DFT results

BiSb3STe2Se3 (Cm) by LDA (remark: doubtful: it includes the strain energy of another functional's geometry) → enthalpy of formation -0.17 eV/atom